Computed values

Compound & Symmetry & Functional & Calculated E_g (G0W0, no excitonic correction) [eV] \\
\hline
calcium titanate & R-3, no. 148 & G0W0@r²SCAN, before the exciton & 5.97 \\
magnesium alanate & P2, no. 3 & G0W0@r²SCAN, before the exciton & 5.57 \\
MgPH2Br & Pmm2 & G0W0@r²SCAN, before the exciton & 5.53 \\
lithium oxalate & P-1, no. 2 & G0W0@r²SCAN, before the exciton & 7.34 \\
Li2BaSrH6 & Fm-3m & G0W0@r²SCAN, before the exciton & 4.12 \\
NaH2BCO5 & P2_1, no. 4 & G0W0@r²SCAN, before the exciton & 9.84 \\
magnesium hexafluorosilicate & P312, no. 149 & G0W0@r²SCAN, before the exciton & 13.58 \\
BaSrH3Cl & P3m1, no. 156 & G0W0@r²SCAN, before the exciton & 3.99 \\
KAl9O14 & P2_1/c, no. 14 & G0W0@r²SCAN, before the exciton & 7.53 \\
Sc2(SO3)(SO4)2 & P-1, no. 2 & G0W0@r²SCAN, before the exciton & 7.41 \\
RbLu2ScO5 & R3m, no. 160 & G0W0@r²SCAN, before the exciton & 5.73 \\
KHSO5·H2O & C2/c, no. 15 & G0W0@r²SCAN, before the exciton & 9.54 \\
potassium magnesium chloride & P4/mbm, no. 127 & G0W0@r²SCAN, before the exciton & 8.08 \\
rock-salt BaO & Fm-3m & G0W0@r²SCAN, before the exciton & 3.84 \\
ScAlF6 & Fm-3m, no. 225 & G0W0@r²SCAN, before the exciton & 12.44 \\
Sc2O2(SO4) & I-42m, no. 121 & G0W0@r²SCAN, before the exciton & 6.76 \\